Compound & Symmetry & Case & Theory & Remark & Result \\
\hline
monoclinic VTaTiSi₆ & P2, #3 & -1% biaxial strain in the (100) plane & r2SCAN & - & atomic volume 13.4 Å3/atom \\
monoclinic Ni₂ZrHfSi₄ & Pm, #6 & - & PET-OMat-S (machine-learned potential) & without LO-TO splitting & ω_max(Γ) 401 cm⁻¹ \\